DFT results

When LaBi5O9 (space group #8) is calculated with r2SCAN+rVV10, the net spin moment is 0.00 μB per atom.
When NbWO4 (space group P2/c) is calculated with r2SCAN+U, the modulus of rigidity is 56 GPa and the E-modulus is 155 GPa.
When ordered Mg0.5Cd0.5O (space group #141) is calculated with DFT (r2SCAN), the E_f is -2.03 eV atom⁻¹.
When GeAs2S (space group #164) is calculated with hybrid DFT (HSE06), the computed band gap is 0.00 eV.
We ran DFT (r2SCAN) on MnCo7Ga3Al3 (space group #146) and found that its modulus of rigidity is 90 GPa and its E-modulus is 229 GPa.
We ran DFT (r2SCAN) on the (001) surface of Fe8S7Cl (space group #99) and found that its surface energy γ is 0.04 J/m^2.
We ran DFT (r2SCAN) on the (321) surface of Nb6NiCu (space group Pm-3) and found that its surface energy γ is 2.44 J/m^2.
We ran HSEsol on Ba2Sb2Te5 (space group #19) and found that its computed smallest direct gap is 1.31 eV, its computed E_gap with SO coupling is 0.88 eV, its density is 6.03 g/cm³ and its energy relative to the most stable decomposition products is 17 meV atom⁻¹.
When the (01-12) surface of MnRhGa (space group P3m1) is calculated with DFT (r2SCAN), the surface energy γ is 1.56 J/m^2.
When Cs7(CN)Br6 (space group R3) is calculated with hybrid DFT (HSE06), the computed smallest direct gap is 5.81 eV.
When Ni2Al2O5 (space group #51) is calculated with r2SCAN+U, the mean atomic volume is 9.3 Å³/atom.
When Ti3CrFe2N (space group #227) is calculated with DFT (r2SCAN), the net spin moment is 0.02 μB per atom.
We ran DFT (r2SCAN) on the (01-15) surface of Li2SrIn2Ge2 (space group #166) and found that its surface energy γ is 0.57 J/m^2.
When CoCrF7 (space group #82) is calculated with derived from the RPA on the spins' coupling (on r2SCAN+U's orbitals), the RPA stabilization energy of the lowest antiferro- or ferrimagnetic order over FM is 60 meV per magnetic atom.
We ran DFT (r2SCAN) on Nb8Mn12Be3Zn (space group #10) and found that its largest atom-resolved magnetic moment is 2.85 Bohr magnetons, its magnetisation μ_0M is 0.00 T, its magnitude of the spin polarization at the Fermi level is 0.00 % and its energy gain of the FM state over the most stable alternative spin configuration is -194.5 meV per magnetic atom.
We ran r2SCAN+U on NiSiO4 (space group #12) and found that its largest atom-resolved magnetic moment is 1.72 Bohr magnetons, its magnetisation μ_0M is 0.00 T and its energy gain of the FM state over the most stable alternative spin configuration is -9 meV per magnetic atom.
When CuIn2Ge2N5 (space group #166) is calculated with DFT (r2SCAN), the density is 6.77 g/cm³, the energy relative to the most stable decomposition products is 192 meV atom⁻¹, the cohesive energy is 3.96 eV atom⁻¹ and the density of states at the Fermi energy is 0.05 per eV per atom.
We ran r2SCAN+rVV10 on Y2CoSe2F4 (space group #164) and found that its mean atomic volume is 15.0 Å³/atom.
When Gd2VO5 (space group #11) is calculated with r2SCAN+U, the density is 6.76 g/cm³ and the energy relative to the most stable decomposition products is 11 meV atom⁻¹.
When CsFe2O4 (space group #182) is calculated with r2SCAN+U, the density is 3.97 g/cm³ and the energy relative to the most stable decomposition products is 110 meV atom⁻¹.
When Sr3Sn3Bi4 (space group P21/m) (no spin) is calculated with DFT (r2SCAN), the density is 6.64 g/cm³, the cohesive energy is 2.98 eV atom⁻¹ and the density of states at the Fermi energy is 0.154 per eV per atom.
When Co3Ni20B6 (space group Fm-3m) is calculated with DFT (r2SCAN), the modulus of rigidity is 99 GPa and the E-modulus is 260 GPa.
When Sr3Cu2O4 (space group #63) is calculated with DFT (r2SCAN), the density is 5.62 g/cm³, the energy relative to the most stable decomposition products is 34 meV atom⁻¹, the cohesive energy is 4.90 eV atom⁻¹ and the density of states at the Fermi energy is 0.08 per eV per atom.
We ran DFT (r2SCAN) on SrZn2MoN4 (space group #122) and found that its mean atomic volume is 14.9 Å³/atom.